{"formula": "isolated TiO₂(101) slab of 6 cation layers cleaved from bulk anatase (I41/amd)", "case": "dopants in the middle layers: 1 Zr for Ti in a bare 2×1 cell of 39 Å²", "xc": "r2SCAN+rVV10", "remark": "not checked against measurements", "solution energy (taking up monoclinic ZrO2 and giving off rutile TiO2) [eV per Zr]": 0.634, "abs. change in face-to-face E_vac offset (doped vs. undoped) [eV]": 0.07}